First-principles data

## the gas-phase dissociative electron attachment e⁻ + AsH(CF3) → As(CF3) + H⁻
B2GP-PLYP-D3(BJ)//ωB97X-D3(BJ) results
remark: not checked against measurements
0 K thermochemical limit for the reaction: 2.35 eV

## gas-phase dissociative ionization e⁻ + SiCl3(NEt2) → SiCl2(NEt2)⁺ + Cl + 2 e⁻
ωB97M-V//ωB97X-D3(BJ) results
remark: not checked against measurements
0 K thermochemical limit for the reaction: 11.25 eV

## the gas-phase dissociative electron attachment e⁻ + APTES → CH3CH2OSi(CH2CH2)(OCH2CH3)2⁻ (rearranged) + CH2NH2, parent molecule: (3-aminopropyl)triethoxysilane
PBE0-D3(BJ)//ωB97X-D3(BJ) results
remark: not checked against measurements
0 K thermochemical limit for the reaction: 2.68 eV

## gas-phase dissociative electron attachment e⁻ + Ta(OEt)2 → Ta(OEt) + OEt⁻
PBE0-D3(BJ)//ωB97X-D3(BJ) results
remark: not checked against measurements; a ground state's spin is unsure
0 K thermochemical limit for the reaction: 3.76 eV

## the gas-phase dissociative ionization e⁻ + Rh(Me-amd)(CO)2 → Rh(CO)2⁺ + Me-amd + 2 e⁻, Me-amd: N,N'-dimethylacetamidinato
PBE0-D3(BJ)//ωB97X-D3(BJ) results
remark: not checked against measurements; a ground state's spin is unsure
0 K thermochemical limit for the reaction: 11.59 eV

## the gas-phase dissociative electron attachment e⁻ + ZrI3 → ZrI2 + I⁻
CCSD(T)//ωB97X-D3(BJ) results
remark: not checked against measurements
0 K thermochemical limit for the reaction: 0.77 eV

## the gas-phase dissociative ionization e⁻ + W(CO)4(OH2) → W(CO)4 + H2O⁺ + 2 e⁻
ωB97M-V//ωB97X-D3(BJ) results
remark: not checked against measurements
0 K thermochemical limit for the reaction: 13.63 eV

## gas-phase dissociative ionization e⁻ + RhCp(C2H4) → Rh(C2H4) + Cp⁺ + 2 e⁻
PBE0-D3(BJ)//ωB97X-D3(BJ) results
remark: not checked against measurements
0 K thermochemical limit for the reaction: 11.38 eV

## gas-phase ion-pair formation e⁻ + AlMe(OSiH3) → AlMe⁺ + SiH3O⁻ + e⁻
r2SCAN-D4//ωB97X-D3(BJ) results
remark: not checked against measurements
0 K thermochemical limit for the reaction: 8.86 eV

## the gas-phase dissociative electron attachment e⁻ + HCl → Cl + H⁻
PBE0-D3(BJ)//ωB97X-D3(BJ) results
remark: not checked against measurements
0 K thermochemical limit for the reaction: 3.72 eV

## electron attachment to an isolated TaF(NH2) molecule with dissociation into neutral TaF and the NH2⁻ anion
CCSD(T)//ωB97X-D3(BJ) results
remark: not checked against measurements; a ground state's spin is unsure; spin-contaminated
0 K thermochemical limit for the reaction: 3.70 eV

## electron-impact ion-pair formation from gas-phase ZnH(SH) giving Zn(SH)⁺ and H⁻
B2GP-PLYP-D3(BJ)//ωB97X-D3(BJ) results
remark: not checked against measurements
0 K thermochemical limit for the reaction: 10.85 eV